{"compound": "AcFePtO6", "space_group": "P312, No. 149", "method": "r²SCAN+U", "largest sphere-integrated spin magnetic moment [μ_B]": 2.83}
{"compound": "C8H24FeN2Se10Sn4", "space_group": "I-4, No. 82", "method": "r²SCAN+rVV10", "formation energy [eV/atom]": -0.2}
{"compound": "La6NiGe2S14", "space_group": "P3", "method": "r²SCAN", "K/μ": 1.95, "P-wave velocity V_P [km/s]": 4.84, "transverse wave speed c_T [km/s]": 2.67, "mean sound velocity v_m [km/s]": 2.98, "Debye temperature T_D [K]": 309, "minimum lattice contribution to the thermal conductivity [W m⁻¹ K⁻¹]": 0.69}
{"compound": "C5H6AgNO3", "space_group": "P21/c, No. 14", "method": "r²SCAN+rVV10", "EFG V_zz (Ag) [×10²¹ V/m²]": -12.4, "(V_xx − V_yy)/V_zz at the Ag site": 0.82, "EFG V_zz (N) [×10²¹ V/m²]": -7.22, "(V_xx − V_yy)/V_zz at the N site": 0.27, "size of the N NMR quadrupolar coupling C_Q [MHz]": 3.57, "highest nuclear quadrupole resonance frequency of nitrogen [MHz]": 2.92}
{"compound": "La3Pt2Ga9", "space_group": "Immm, No. 71", "method": "r²SCAN", "mean imaginary part of the interband dielectric function from 800 to 2500 nm": 38}
{"compound": "Rb4ZnBi2", "space_group": "R-3m, No. 166", "method": "r²SCAN with spin–orbit coupling", "valence-band spin splitting [meV]": 0.00, "spin-splitting coefficient α_VB [eV Å]": 0.00, "spin-orbit-induced spin splitting in the conduction band [meV]": 0.00, "coefficient α of the linear-in-k spin splitting in the conduction band [eV Å]": 0.00}
{"compound": "SbTe5", "space_group": "P2/m, No. 10", "method": "r²SCAN+rVV10", "number of 5s electrons per antimony atom in filled states": 1.9, "mean energy of the filled antimony 5s states measured from the Fermi level [eV]": -9.05, "number of 5p electrons per antimony atom in filled states": 2.9, "mean energy of the filled antimony 5p states measured from the Fermi level [eV]": -3.74, "number of 5s electrons per tellurium atom in filled states": 1.9, "mean energy of the filled tellurium 5s states measured from the Fermi level [eV]": -11.29}
{"compound": "CaNiAl2", "space_group": "Cmcm, No. 63", "method": "r²SCAN", "width of the photon-energy range with hyperbolic dispersion [eV]": 0.00, "mean imaginary part of the interband dielectric function from 800 to 2500 nm": 30}
{"compound": "Li2GeAs2", "space_group": "P21/c, No. 14", "method": "r²SCAN", "m_e* (DOS) [m_e]": 2.9, "effective conduction band density of states (300 K) [per cm³]": 1.3e+20, "energy of the next conduction band above the lowest one [eV]": 0.00, "hole effective mass m_p* [m_e]": 0.66, "m_h* (DOS) [m_e]": 0.73, "N_v at 300 K [per cm³]": 1.6e+19}
{"compound": "VAl13", "space_group": "C2/m, No. 12", "method": "r²SCAN", "Re(ε) at 633 nm": -28, "ε_2 at 633 nm": 49}
{"compound": "CsNiPO4·6H2O", "space_group": "F-43m, No. 216", "method": "r²SCAN+U", "number of 3p electrons per phosphorus atom in filled states": 1.1, "mean energy of the filled phosphorus 3p states measured from the valence band edge [eV]": -4.40, "number of 2p electrons per oxygen atom in filled states": 5.1, "mean energy of the filled oxygen 2p states measured from the valence band edge [eV]": -3.11}
{"compound": "Sr2Pd3Sb", "space_group": "R-3m, No. 166", "method": "r²SCAN", "worst-axis ρ_0λ [×10⁻¹⁶ Ω m²]": 24.3}
{"compound": "Tl2VI2Br4", "space_group": "Immm, No. 71", "method": "r²SCAN+U+rVV10", "V-projected spin moment magnitude from a calculation with spin-orbit coupling [μ_B]": 1.14}
{"compound": "Ni4Cu3Si", "space_group": "I4/mmm", "method": "r²SCAN", "EFG V_zz (Ni) [×10²¹ V/m²]": -3.26, "(V_xx − V_yy)/V_zz at the Ni site": 0.04, "size of the Ni NMR quadrupolar coupling C_Q [MHz]": 12.8, "highest nuclear quadrupole resonance frequency of nickel [MHz]": 6.38, "EFG V_zz (Si) [×10²¹ V/m²]": -0.75, "(V_xx − V_yy)/V_zz at the Si site": 0.00}
{"compound": "Cs4P2Se9", "space_group": "C2/c, No. 15", "method": "r²SCAN+rVV10 shifted to the HSE06 gap", "RI at 589 nm (vibration direction 18° from a)": 2.28, "refractive index for 589 nm light polarised parallel to the b-axis": 2.32, "n (λ = 589 nm, E at 21° to c)": 2.61}
{"compound": "MnNi5Ge", "space_group": "P4/mmm, No. 123", "method": "r²SCAN", "Mn 3d contribution to N(E_F) in states per eV per Mn atom": 0.28, "Ni 3d contribution to N(E_F) in states per eV per Ni atom": 0.77, "Ge 4s contribution to N(E_F) in states per eV per Ge atom": 0.057, "Ge 4p contribution to N(E_F) in states per eV per Ge atom": 0.20}
{"compound": "Co5RuGa6", "space_group": "Cmmm, No. 65", "method": "r²SCAN", "mean atomic volume [Å³ per atom]": 12}
{"compound": "TiMn2GaC2", "space_group": "P63/mmc, No. 194", "method": "r²SCAN", "average Bader volume of Ti [Å³]": 7.7, "average Bader volume of Mn [Å³]": 9.9, "average Bader volume of Ga [Å³]": 17.0, "average Bader volume of C [Å³]": 10.6}
{"compound": "Y3RhPd", "space_group": "P-1, No. 2", "method": "r²SCAN", "average net Bader charge per Y atom [e]": 1.41, "average net Bader charge per Rh atom [e]": -2.31, "average net Bader charge per Pd atom [e]": -1.91}
{"compound": "CaRhTeO6", "space_group": "P-31c, No. 163", "method": "r²SCAN shifted to the HSE06 gap", "refractive index extrapolated to infinite wavelength": 2.26, "ε_inf": 5.09, "589 nm refractive index": 2.31, "birefringence in the long-wavelength limit": 0.423, "Δn at 589 nm": 1.970, "direct absorption edge (α = 1 μm⁻¹) [eV]": 1.85}
{"compound": "PdCu6Zn2", "space_group": "C2/m, No. 12", "method": "r²SCAN", "elastic modulus c44 [GPa]": 81.0, "elastic modulus c55 [GPa]": 44.5, "elastic modulus c66 [GPa]": 76.3, "elastic modulus c15 [GPa]": 26.1, "elastic modulus c25 [GPa]": 2.6, "elastic modulus c35 [GPa]": -30.3}
{"compound": "CsAcHfS4", "space_group": "P21/m, No. 11", "method": "r²SCAN+rVV10", "NN Hf–S separation [angstrom]": 2.35, "NN Ac–S separation [angstrom]": 3.01, "NN Cs–S separation [angstrom]": 3.48}
{"compound": "GeH3SBr3", "space_group": "Pc, No. 7", "method": "r²SCAN+rVV10", "electron effective mass [m_e]": 0.28}
{"compound": "RbNaSn2Br6", "space_group": "R3, No. 146", "method": "r²SCAN+rVV10", "ab-plane hole mass [m_e]": 0.33, "m*_h,∥c [m_e]": 0.32}